Compound  Symmetry  System  Functional  Remark  Result
Ti  #194  tensile loading in the [0001] direction, uniaxial stress state  r²SCAN  in r2SCAN the structure is unstable, or nearly so, even before it's strained  elastic strain energy per atom under a tensile strain of 1% 0.9 meV atom⁻¹; elastic strain energy per atom under a tensile strain of 2.5% 5.2 meV atom⁻¹; elastic strain energy per atom under a tensile strain of 5% 20.5 meV atom⁻¹; elastic strain energy per atom under a tensile strain of 7.5% 45.6 meV atom⁻¹; elastic strain energy per atom under a tensile strain of 10% 78.8 meV atom⁻¹; elastic strain energy per atom under a tensile strain of 12.5% 117.6 meV atom⁻¹
Si  #227  tensile loading in the [110] direction, uniaxial stress state  r²SCAN  on a coarse k-mesh that may miss the band edges  E$_g$ at σ$_{max}$(r2SCAN) 0.00 eV
incoming O atom adsorbed on Rh(111) with 9.9 O per nm² already on the surface  -  A = 1.01 nm²  r2SCAN+rVV10//rev-vdW-DF2  the same calculation in rev-vdW-DF2 missed its lab check on clean surfaces; the slab's lower magnetic state isn't used  energy of formation from H$_2$O(g) and H$_2$(g) 1.50 eV; change in E$_{ads}$ with respect to the pristine surface (positive = less strongly bound) 1.34 eV
SiC  #186  Cu_Si at a 90° Si-core Shockley partial on the (0001) basal plane, 4H polytype, Burgers vector 1/3⟨1-100⟩, line along ⟨11-20⟩, glide plane (0001), core structure: glide set, with the double-period reconstruction, one defect per 12.3 Å of line  dielectric-dependent r2SCAN hybrid on r2SCAN geometries  the same calculation in r2SCAN missed its lab check in Si; the clean core has a lower form, which was corrected for  defect–dislocation binding energy at midgap E$_F$, q = 0 at the core and q = -1 in the bulk, positive for attraction 2.55 eV
gas-phase reaction HfMe(OMe)3 → Hf(OMe)3 + Me  -  -  CCSD(T)//PBE0-D3(BJ)  not checked against measurements  reaction enthalpy for bond cleavage at 298 K 319.0 kJ/mol
dissociative attachment of a free electron to CrF$_3$ (gas phase, products CrF$_2$⁻ and F)  -  -  r2SCAN-D4//ωB97X-D3(BJ)  not checked against measurements  reaction threshold energy from thermochemistry at 0 K 3.26 eV
CH$_3$CH$_2$C(O)CHCHCCH on Mo(110)  -  -  detailed balance with unit sticking on rev-vdW-DF2  this method missed its lab check on binding energies  log10 k$_{des}$(200 °C) in s⁻¹ -45.5; log10 k$_{des}$(300 °C) in s⁻¹ -33.9; log10 k$_{des}$(400 °C) in s⁻¹ -25.8
substrate-free HfO$_2$ film with a thickness of 8 cation layers, cut parallel to the (101) plane of the polar Pca21 crystal  -  polar axis [001], H$_2$O-covered surfaces (1 H$_2$O/36 Å² each)  one-shot HSE06 on r2SCAN+rVV10 orbitals and geometries  not checked against measurements; includes the effect of the field from its faces' net charge; it may have no barrier to the lower form; only metastable  surface excess energy per unit area relative to the parent crystal and gaseous H$_2$O at 0 K, averaged over both sides 0.899 J m-2; energy measured from the monoclinic (P21/c) bulk and a reservoir of free H$_2$O at 0 K 327.1 meV per cation